{"compound": "Mg₂Pd₃Pt₃", "space_group": "Pmmm, orthorhombic", "method": "DFT (r2SCAN)", "minimum Mg–Pd interatomic distance [Å]": 2.77, "minimum Pd–Pt interatomic distance [Å]": 2.77, "smallest platinum–platinum separation d_min [Å]": 2.77}
{"compound": "IrZn₁₁Zr", "space_group": "C2/m, monoclinic", "method": "DFT (r2SCAN)", "imaginary dielectric function ε_2 (interband only) at 3 eV": 19, "imaginary dielectric function ε_2 (interband only) at 5 eV": 8.3}